First-principles data

- AgMgP₂O₇ in C2: DFT-r2SCAN second-order elastic constant C11 179 GPa, second-order elastic constant C12 54.0 GPa, second-order elastic constant C13 77.9 GPa, second-order elastic constant C22 211 GPa, second-order elastic constant C23 109 GPa, second-order elastic constant C33 190 GPa
- LaRu₂B₂ in Fddd: DFT-r2SCAN volume per atom 15 Å^3/atom